Within PBEsol, Nb4Ir4Ga2BiSb (space group I-4) is found to have a bulk modulus of 186 GPa.